Simulation summary

crystal	symmetry	theory	E_f [eV atom⁻¹]
LiAgAlGaS4	#82	vdW-DF2	-1.1